Calculated properties

* Sr2MnPd3Ge4 (space group P-4m2, no. 115): r2SCAN J_s 0.21 T, spin polarisation at the Fermi level 8 %
* KVOF3 (space group C2/m, no. 12): HSE06 theoretical band-gap energy 4.4 eV
* MgGa4Sn (space group P-1, no. 2): r2SCAN product of resistivity and electron mean free path along the least favourable axis 21.5 ×10⁻¹⁶ Ω m²
* C7H6NNaO3S2 (space group P2_12_12_1, no. 19): r2SCAN+rVV10 hole effective mass along [010] 6.7 mₑ, a-axis hole mass m_h,a 30 mₑ
* Co3InB (space group Pm-3m, no. 221): r2SCAN lightness (L*) 76, a* value 0.00, CIELAB b* 12, colour coordinate C* (CIELAB) 12
* Cs7Ca4(N3)15 (space group P-1, no. 2): r2SCAN energy above the convex hull 39 meV/atom, E_coh 4.28 eV per atom, theoretical density 2.84 g/cm^3
* Cu2Au (space group I4/mmm, no. 139): r2SCAN product of resistivity and electron mean free path along the least favourable axis 8.40 ×10⁻¹⁶ Ω m²
* NaPu4Br10 (space group I4/m, no. 87): r2SCAN+U Pu 6d contribution to N(E_F) in states per eV per Pu atom 0.024, Pu 5f contribution to N(E_F) in states per eV per Pu atom 3.20, Br 4p contribution to N(E_F) in states per eV per Br atom 0.023
* MgAg2In2 (space group Pmmn, no. 59): r2SCAN λ at the reflectance dip 630 nm, reflectance at the dip minimum 65 %
* KLiSnF4 (space group P2_1/m, no. 11): r2SCAN theoretical direct band gap with SOC 3.57 eV
* CuCrRuO6 (space group P-31c, no. 163): HSE06 theoretical band-gap energy 0.4 eV
* Ca3LaIn4 (space group R-3m, no. 166): r2SCAN (remark: metallic, and in good metals electrons carry most of the heat) Pugh's ductility index (B/G) 1.97, compressional wave velocity 3.69 km/s, transverse sound velocity 2.03 km/s, average speed of sound 2.26 km/s, Debye temperature θ_D 219 K, glass limit of κ_lat 0.46 W m-1 K-1
* Li4SeO5 (space group C2/c): r2SCAN atomic volume 10 A^3/atom
* Na3Ce3PaS8 (space group R-3m, no. 166): r2SCAN+rVV10 number of 3p electrons per sulfur atom in filled states 4.7, normalized first moment of the occupied S 3p projected density of states about the VBM -3.51 eV
* Sc5InAl4 (space group P4/mmm, no. 123): r2SCAN ε″ (interband, 0.5 eV) 22, ε″ (interband, 0.75 eV) 19, ε″ (interband, 1 eV) 23, ε″ (interband, 1.25 eV) 30, ε″ (interband, 1.5 eV) 36, ε″ (interband, 2 eV) 27
* Zr3Ru (space group Immm, no. 71): r2SCAN ε″ (interband, 3 eV) 16, ε″ (interband, 5 eV) 11
* Cs2CaSnCl6 (space group Fm-3m): r2SCAN+rVV10 E(VB) − E(VB−1) 1.65 eV
* Ti5Rh6Au (space group Immm, no. 71): r2SCAN real permittivity ε′ at 633 nm 9.2, Im(ε) at 633 nm 24
* Mg4Pt2AgAu (space group R-3m, no. 166): r2SCAN product of resistivity and electron mean free path along the least favourable axis 10.9 ×10⁻¹⁶ Ω m²
* Ba2ZnGa4Ge3 (space group P-4m2): r2SCAN N(E_F) 0.26 per eV per atom
* TiIrZn2 (space group Pmmn, no. 59): r2SCAN mean Ti Bader volume 9.7 Å3, mean Ir Bader volume 21.5 Å3, mean Zn Bader volume 12.9 Å3
* LiNd2FeO6 (space group R-3, no. 148): r2SCAN+U shifted to the HSE06 gap (remark: 4f levels left out) direct absorption edge (α = 1 μm⁻¹) 2.85 eV, theoretical excess of the optical onset over the energy gap 0.19 eV, direct absorption edge (α = 10 μm⁻¹) 3.02 eV, α at 589 nm (direct transitions only) 0.00 per μm, limiting efficiency of a 0.5-micrometre-thick solar cell based on the direct absorption spectrum 6.3 %
* HgNp2I6 (space group P-31m, no. 162): r2SCAN+rVV10 theoretical band-gap energy 1.4 eV
* NdEuCuS3 (space group Pnma, no. 62): r2SCAN Pugh's ductility index (B/G) 1.77, compressional wave velocity 4.61 km/s, transverse sound velocity 2.62 km/s, average speed of sound 2.91 km/s, Debye temperature θ_D 313 K, glass limit of κ_lat 0.71 W m-1 K-1